First-principles data

We ran r2SCAN with half a core hole on an O atom (neighbours Ga at 1.94 Å (which has 5 O), Zn at 1.99 Å (4 O), In at 2.15 Å (6 O)) in amorphous mixed oxide of indium, gallium and zinc in the atomic proportions 2:3:1 (no defects, quench #5, broadening = 1 eV, energy calibrated to expt. ZnO peak) (remark: such values missed their lab check; a learned potential made the glass) and found that its O K-edge XANES peak energy (peak 5 of 5) is 547.4 eV.
We ran r2SCAN with half a core hole on an O atom (neighbours Ga at 1.91 Å (which has 5 O), Ga at 1.93 Å (5 O), Ga at 1.94 Å (5 O)) in amorphous Ga₂O₃ (no defects, quench #5, broadening = 1 eV, energy calibrated to expt. ZnO peak) (remark: such values missed their lab check; a learned potential made the glass) and found that its O K-edge XANES peak energy (peak 5 of 5) is 546.9 eV.
When an O atom (neighbours Ga at 1.87 Å (which has 4 O), Ga at 1.99 Å (5 O), In at 2.06 Å (4 O); 3.91 Å from the defect) at an O vacancy (charge 0; the missing O was bonded to 3 Ga; nearest metals Ga at 1.4 Å, Ga at 1.9 Å, Ga at 2.3 Å, In at 3.4 Å and Ga at 3.7 Å) in amorphous InGaO_x (In/Ga = 1/1) (convolved with a 1 eV broadening function, energies calibrated on the observed peak of ZnO) is calculated with LAK with a full core hole on r2SCAN geometries (remark: such values missed their lab check; a learned potential made the glass), the O K-edge XANES peak energy (peak 5 of 5) is 544.4 eV.
When an O atom (of a hydroxyl; neighbours Zn at 2.03 Å (which has 4 O), Zn at 2.07 Å (4 O), In at 2.33 Å (6 O); H at 0.965 Å; 0.97 Å from the defect) at interstitial H (charge +1; as a hydroxyl; nearest metals Zn at 2.6 Å, Zn at 2.6 Å, Zn at 2.7 Å, In at 2.9 Å and Ga at 3.1 Å) in a-InGaZnO₄ (cooling rate 270 K/ps) (convolved with a 1 eV broadening function, energies calibrated on the observed peak of ZnO) is calculated with r2SCAN with half a core hole (remark: such values missed their lab check; a learned potential made the glass), the O K-edge XANES peak energy (peak 5 of 5) is 547.0 eV.
We ran r2SCAN with a full core hole on an O atom (neighbours Ga at 1.92 Å (which has 5 O), In at 2.09 Å (5 O), In at 2.16 Å (6 O), In at 2.47 Å (5 O); 3.69 Å from the defect) at an O vacancy (charge +2; the missing O was bonded to 2 In and 2 Ga; nearest metals In at 2.2 Å, Ga at 2.2 Å, Ga at 2.3 Å, In at 2.4 Å and In at 3.0 Å) in amorphous mixed oxide of indium, gallium and zinc in the atomic proportions 3:2:1 (convolved with a 1 eV broadening function, energies calibrated on the observed peak of ZnO) (remark: such values missed their lab check; a learned potential made the glass; includes a lasting rearrangement of the glass) and found that its O K-edge XANES peak energy (peak 5 of 5) is 546.2 eV.